Compound; Symmetry; System; Theory; Ionization energy [eV]
AgCuAl2Te4; I-4; (110) surface, ending in Te over CuAlTe, from the bulk band edges; HSE06; 5.56
LiBeP; P4/nmm; (100) surface plane, terminated by a half-occupied layer of LiBeP over LiBeP, from the bulk band edges; r2SCAN; 4.55
calcium pyrotantalate (Ca2Ta2O7); Cmc21; (110) surface plane, terminated by CaO over O, from the bulk band edges; r2SCAN; 6.17
K2AlF5; P4/mmm; (100) surface, ending in half a plane of K over 2 F, from the bulk band edges; HSE06; 7.17
Ag2VO(P2O7); P21/c; (011) surface plane, terminated by Ag (out of Ag2O) over a half-occupied layer of O, a half-occupied layer of O, AgO (out of Ag2O) and O, from the bulk band edges; r2SCAN+U; 6.06
MgHgSi2As4; I-4; (110) surface plane, terminated by As over HgSi, from the bulk band edges; HSE06; 5.55
NiIrF6; P-31c; (0001) surface, ending in Ni over 3 F, from the bulk band edges; HSE06; 10.55
La3Gd5O12; I212121; (101) surface plane, terminated by O over GdO, La2O2, GdO, O and GdO, from the bulk band edges; HSE06; 5.22